formula, symmetry, system, theory, remark, mean outward NN displacement Δr around the defect [Å], maximum atomic displacement in the host lattice [Å]
Ag2Cr3TaS8, P2/m, "neutral S vacancy (next to 2 Ag and 3 Cr), 28-atom cell", r2SCAN meta-GGA, not the ground state, -0.432, 1.400
In2Al2P3As, #156, "neutral v_Al (next to 1 As and 3 P), 32-site supercell", r2SCAN meta-GGA, -, 0.072, 0.234
Na2YAgI6, R3, "neutral I vacancy (3-fold site), 30-atom cell", r2SCAN meta-GGA, -, 0.400, 1.984
La2BiFeO6, R3, "neutral Bi-on-La antisite (site 2 of 2), 30-atom cell", HSE06 hybrid DFT, -, -0.024, 0.143
Li2AgBiCl6, #146, "neutral Bi_Li (site 2 of 2), 30-site supercell", r2SCAN meta-GGA, -, 0.230, 1.212
LaIrAuAl5, #44, "neutral v_Ir, 32-site supercell", r2SCAN meta-GGA, -, -0.018, 0.351
Pt3SSe3Te2, #8, "neutral v_Pt (next to 5 Se and 1 Te), 27-site supercell", r2SCAN+D3(BJ), "doubtful: the cell, or its vacuum, may be too small for this result", 0.126, 0.482
Ba6IrPtAu2, #146, "neutral v_Au (site 1 of 2), 30-site supercell", r2SCAN meta-GGA, -, 0.021, 0.107
Cs2Sn2O3, #166, "neutral v_O, 28-site supercell", r2SCAN meta-GGA, -, -0.139, 0.140
ScZr2Au6, #12, "neutral Zr_Au (next to 5 Au, 1 Sc and 4 Zr), 27-site supercell", r2SCAN meta-GGA, -, 0.033, 0.180
TaSnS2Se2, #164, "neutral Sn_Ta, 24-site supercell", r2SCAN+D3(BJ), -, 0.072, 0.091
Au7GaSn2Sb2, #139, "neutral Ga_Sb, 24-site supercell", r2SCAN meta-GGA, -, -0.013, 0.073
InSn3Se4, #123, "neutral v_Se (next to 4 In and 2 Sn), 32-site supercell", r2SCAN meta-GGA, -, -0.205, 1.083
V3Mo2Pd, P4/mmm, "neutral Mo-on-V antisite (next to 8 Mo and 6 V), 24-atom cell", r2SCAN meta-GGA, -, 0.013, 0.031
Sn2GeSi2, #1, "neutral Sn_Ge (next to 2 Si and 2 Sn), 30-site supercell", r2SCAN meta-GGA, -, 0.132, 0.150
Zr2Ta3Ir, #194, "neutral v_Ta, 36-site supercell", r2SCAN meta-GGA, -, -0.009, 0.131